With DFT-PBEsol, we obtain for AlFe₆Si [P4/mmm] a density of states within about 0.4 eV of the Fermi level of 0.763 states/eV per atom, a spin polarisation near the Fermi level of -38.29 % and a largest spin moment on one atom of 2.319 μB.
With DFT (r2SCAN), we obtain for Au₆PdCoMn [Cm] a volume of 16.4 Å³ per atom.
With DFT (r2SCAN), we obtain for gallium on the germanium site (GaGe) in SnLi₂GeS₄ [Cm] (1 out of 4) a calculated widest gap near the Fermi level of 2.071 eV and a calculated gap between filled and empty levels of 0.000 eV.
Calculations on AlCr₂ScS₆ [R3] with DFT (r2SCAN) yield a largest spin moment on one atom of 2.907 μB.